DyCo2B2 [I4/mmm] | DFT (PBE) (remark: 4f moments left out) | magnetic moment 0.00 μB per atom
Hg2I3Br [Pmm2] | r²SCAN+D3 | magnetic moment 0.00 μB per atom
double perovskite LiLa2SbO6 | hybrid DFT (HSE06) | magnetic moment 0.00 μB per atom
Mg2MnH7 [Cmcm] | DFT (r2SCAN) | magnetic moment 0.00 μB per atom
KLiBe2H6 [I4/mmm] | DFT (r2SCAN) | magnetic moment 0.00 μB per atom
CsCu3CdF12 [R-3m] | DFT (r2SCAN) | magnetic moment 0.00 μB per atom
Cl4O7 [P1] | r²SCAN+D4 | magnetic moment 0.00 μB per atom
PdPtSi [Pnma] | DFT (r2SCAN) | magnetic moment 0.00 μB per atom